Simulation summary

Calculations on Nb₄Sr₃O₁₂ [No. 204] with r2SCAN+rVV10 yield a magnetization M of 0.00 μB/atom.
Calculations on perovskite calcium titanate [No. 62] with HSEsol yield a magnetization M of 0.00 μB/atom.